First-principles data

With DFT (r2SCAN), we obtain for NbO₅As in P4/n a formation energy of -2.11 eV/atom.